When ZrAsSe (space group Immm) is calculated with r2SCANh, the density is 6.61 g/cm³ and the energy above competing phases is -7 meV/atom.

We ran optB86b-vdW on Ba2CdAs2 (space group Cmc21) and found that its density is 5.56 g/cm³ and its energy above competing phases is -51 meV/atom.

We ran r2SCAN+rVV10 on the thallium calcium chloride TlCa₂Cl₅ (space group Cmcm) and found that its density is 3.37 g/cm³, its energy above competing phases is 33 meV/atom and its cohesive energy is 4.04 eV/atom.

We ran r2SCAN on NaLi₃GeO₄ (space group I4/m) and found that its density is 3.14 g/cm³ and its cohesive energy is 4.42 eV/atom.

We ran r2SCAN+rVV10 on InAsTe₃ (space group P3m1) and found that its density is 6.33 g/cm³, its cohesive energy is 2.82 eV/atom and its states at Fermi level is 0.055 per eV per atom.

When the silver indium gallium oxide Ag₂InGaO₄ (space group P3̄m1) is calculated with r2SCAN, the density is 7.23 g/cm³, the energy above competing phases is 49 meV/atom and the cohesive energy is 4.08 eV/atom.

We ran r2SCAN+U on the calcium bismuth cobalt oxide Ca₂₄BiCo₅O₃₆ (space group P3̄) and found that its density is 4.15 g/cm³ and its energy above competing phases is 39 meV/atom.

When Bi4Sb3Te (space group Pm) is calculated with r2SCAN+rVV10, the density is 8.43 g/cm³, the energy above competing phases is 56 meV/atom, the cohesive energy is 2.62 eV/atom and the states at Fermi level is 0.54 per eV per atom.

When Cu₃BS₄ (space group I4̄2m) is calculated with r2SCAN, the density is 4.37 g/cm³, the energy above competing phases is -18 meV/atom, the cohesive energy is 4.11 eV/atom and the states at Fermi level is 0.59 per eV per atom.

When In₂₄IrAs₇Se₂₄ (space group Cm) is calculated with r2SCAN+rVV10, the density is 5.47 g/cm³, the energy above competing phases is 94 meV/atom and the cohesive energy is 3.32 eV/atom.

We ran r2SCAN on intermetallic Pd₄Cu₅Al (space group P1̄) and found that its density is 9.80 g/cm³, its energy above competing phases is 30 meV/atom, its cohesive energy is 4.26 eV/atom and its states at Fermi level is 0.26 per eV per atom.

When NiCo2S4 (space group Fd-3m) is calculated with r2SCAN+rVV10, the density is 5.09 g/cm³, the energy above competing phases is -5 meV/atom, the cohesive energy is 4.45 eV/atom and the states at Fermi level is 0.41 per eV per atom.

When V₄O₅F₇ (space group P1) is calculated with r2SCAN+rVV10, the density is 3.68 g/cm³, the energy above competing phases is -2 meV/atom and the cohesive energy is 5.47 eV/atom.

When SrV4O9 (space group P4/n) is calculated with r2SCAN+U, the density is 3.89 g/cm³ and the energy above competing phases is 17 meV/atom.

We ran PBEsol on the strontium titanium tantalum carbide SrTi₇Ta₈C₁₆ (space group P1̄) and found that its density is 9.85 g/cm³, its energy above competing phases is 153 meV/atom and its states at Fermi level is 0.29 per eV per atom.

We ran r2SCAN on the calcium beryllium nitride Ca₂BeN₂ (space group I4/mmm) and found that its density is 2.70 g/cm³, its energy above competing phases is -38 meV/atom and its cohesive energy is 4.66 eV/atom.

When InZr4S8 (space group R-3m) is calculated with r2SCAN, the density is 3.53 g/cm³, the energy above competing phases is 3 meV/atom, the cohesive energy is 5.41 eV/atom and the states at Fermi level is 0.36 per eV per atom.

When intermetallic Sc₄IrIn₃ (space group P4/mmm) is calculated with PBEsol, the density is 7.34 g/cm³, the energy above competing phases is 5 meV/atom and the states at Fermi level is 0.61 per eV per atom.

When Y2Zr2N3 (space group C2/m) is calculated with r2SCAN, the density is 6.16 g/cm³, the energy above competing phases is 43 meV/atom, the cohesive energy is 6.53 eV/atom and the states at Fermi level is 0.34 per eV per atom.

When intermetallic MnFe₈ (space group Fmmm) is calculated with r2SCAN, the density is 7.77 g/cm³, the energy above competing phases is 50 meV/atom, the cohesive energy is 4.46 eV/atom and the states at Fermi level is 0.77 per eV per atom.

When the titanium molybdenum germanide Ti₄MoGe₃ (space group P6₃22) is calculated with r2SCAN, the density is 6.61 g/cm³, the energy above competing phases is -14 meV/atom, the cohesive energy is 5.17 eV/atom and the states at Fermi level is 0.58 per eV per atom.

We ran r2SCAN+rVV10 on the titanium molybdenum boride TiMoB₂ (space group Amm2) and found that its density is 6.73 g/cm³, its energy above competing phases is -16 meV/atom, its cohesive energy is 6.76 eV/atom and its states at Fermi level is 0.17 per eV per atom.

We ran r2SCAN on intermetallic RuRh (space group P3̄m1) and found that its density is 12.43 g/cm³, its energy above competing phases is -2 meV/atom, its cohesive energy is 5.88 eV/atom and its states at Fermi level is 1.02 per eV per atom.

We ran r2SCAN on the calcium rhenium boride CaReB₄ (space group Cmmm) and found that its density is 7.23 g/cm³, its energy above competing phases is -13 meV/atom, its cohesive energy is 6.17 eV/atom and its states at Fermi level is 0.12 per eV per atom.